AlGaN2 in R3m, +1.6% biaxial strain in the (0001) plane, other dimensions held by GGA-PBEsol => static ε$_r$ 9.8
SrCa5S2Se4 in C2/m by r²SCAN => static ε$_r$ 11.2
wurtzite BSb by r2SCAN+D3(BJ) (remark: doubtful) => static ε$_r$ 11.0
TiSi$_3$C$_4$ in Pmm2, no. 25, +0.5% biaxial strain in the (001) plane by GGA-PBEsol => static ε$_r$ 15.1
RbKP$_2$F$_8$ in C2, no. 5, on the lattice of RbKAs2F8 by GGA-PBEsol => static ε$_r$ 11.4
Rb$_2$NaInF$_6$ in I4/m, no. 87, +2.4% biaxial strain in the (110) plane by GGA-PBEsol (remark: doubtful: the cell may not be fully relaxed) => static ε$_r$ 10.2
Cs$_2$AgAs in Cmcm, no. 63, +4.5% biaxial strain in the (001) plane by r2SCAN+D4 => static ε$_r$ 12.1
KAgF$_2$ in P6$_3$/mmc, no. 194 by r2SCAN+D3(BJ) => static ε$_r$ 7.1